r2SCAN meta-GGA gives a neutral Ta vacancy in Ti2NbTa2C5 in R-3m (40-atom cell) a mean radial displacement of the defect's first coordination shell (positive outward) of 0.059 Å and a displacement d<sub>max</sub> of the most displaced host atom of 0.075 Å.

r2SCAN meta-GGA predicts that RbMgRhCl6 in P312 (remark: doubtful) has an electron band mass of 6.59 m_e.

HSE06 hybrid DFT predicts that the (110) face of MgZrPtAg in F-43m (9.3 Å slab) has a computed bandgap energy of 0.00 eV.

DFT (PBEsol) predicts that neutral V<sub>Sn</sub> in MgAgSn in I4/mmm (30-site supercell, all Δμ = 0 relative to the elemental phases) has an E<sub>f</sub> of 0.86 eV.

r2SCAN+rVV10 predicts that a neutral Ni vacancy (13-fold site) in Ni6In2C in P4/mmm (36-atom cell) has an electronic density of states near the Fermi level (within about 0.4 eV) of 0.613 states/eV per atom.

SOGGA gives SrRh<sub>2</sub>Ga<sub>2</sub> in I4/mmm (remark: doubtful: it includes the strain energy of another functional's geometry) an enthalpy of formation of -0.63 eV atom⁻¹.

DFT-LDA predicts that Ru<sub>7</sub>Rh<sub>2</sub>Ni in P3m1 has an electronic density of states near the Fermi level (within about 0.4 eV) of 1.026 states/eV per atom.

HSE06 hybrid DFT gives BeZn2Se2Te in P3m1 a computed bandgap energy of 2.32 eV.

r2SCAN+SOC gives the (100) face of CaScTiPt<sub>2</sub> in I-4m2 (10.9 Å slab) a workfunction of 3.41 eV.

HSE06+D3 predicts that a sheet of InSbSTe<sub>2</sub> in Pm (2-layer-thick film) has a computed min. direct gap of 0.780 eV.

DFT (PBEsol) gives SrCaGaSi in Amm2 (remark: doubtful: it relaxed to a cell whose proportions differ from the given one's by over 8%) an electronic density of states near the Fermi level (within about 0.4 eV) of 0.433 states/eV per atom.

r2SCAN meta-GGA gives In<sub>4</sub>GaAs<sub>4</sub>N in I4/m a mean atomic volume of 20.3 Å³/atom.

WC gives neutral V<sub>Rb</sub> (site 2 of 2) in Rb<sub>2</sub>TlInO<sub>4</sub> in P2/m (32-site supercell, all Δμ = 0 relative to the elemental phases) (remark: doubtful: it includes the strain energy of another functional's geometry) an E<sub>f</sub> of 3.13 eV.

r2SCAN meta-GGA gives the (11-20) face of ilmenite-type zinc metasilicate in R-3 (4.8 Å slab) an ionisation energy of 7.17 eV.

r2SCAN meta-GGA gives Co<sub>Fe</sub> (site 1 of 4) in Fe<sub>7</sub>PtNi<sub>6</sub> in P4/mmm (14.3% Co-doped) an electronic density of states near the Fermi level (within about 0.4 eV) of 0.640 states/eV per atom, an electron spin polarization in an energy window around E<sub>F</sub> of -56.31 %, a total spin moment m<sub>s</sub> of the cell of 23.33 μB and a largest on-site spin moment of 2.941 μB.

r2SCAN+SOC gives the (110) face of LaYRhCu in F-43m (12.3 Å slab) a workfunction of 2.82 eV.